First-principles data

Formula, System, Method, Remark, Core-level C 1s binding-energy shift (relative to C bonded to 4 C in gaseous tBuCOOH) [eV]
"dried amorphous SiO2, with strained, exposed Si and 1.4 free OH per nm²", "C atom (in C5H9O2; bonded to 4 C) of reacted tBuCOOH (split into C5H9O2 (on Si) and H (on O)), coverage 0.69 per nm²", PBEsol ΔSCF on r²SCAN+rVV10 geometries, "not checked against measurements; one small patch, and a learned potential made the glass; the surface is metastable, as it has a lower form; other products may be lower", 0.03